First-principles data

[PBE0] wurtzite aluminium nitride [P63mc]: computed min. direct gap = 6.463 eV; vs measured: band gap 6.02 eV (wurtzite, 298 K)
[PBE0] indium monoiodide [P63/mmc]: computed min. direct gap = 3.383 eV
[DFT-PBEsol] InScYN3 [P3m1]: computed min. direct gap = 1.982 eV
[DFT-PBE] Rb2Se [P63/mmc], at 0.5 GPa: computed min. direct gap = 1.601 eV
[B3PW91] Ge2Si [C2/m], +1% equibiaxial strain in (001), other strain components zero: computed min. direct gap = 1.855 eV
[HSE06@PBE] Al3P2As [P3m1], (10-10) plane strained biaxially by +1.5%: computed min. direct gap = 3.089 eV
[GW (G0W0 from PBEsol)] MoWTe4 [P-6m2]: computed min. direct gap = 1.222 eV
[HSE06@PBE] Mg2AsBr [R-3m], (10-10) plane strained biaxially by +1%: computed min. direct gap = 1.489 eV